DFT results

## RuAl3 (Pm-3n)
rVV10 results
volume: 14.9 Å³/atom

## CdZn4SeTe4 (R3m), +1.2% biaxial strain in the (10-10) plane
HISS results
volume: 28.9 Å³/atom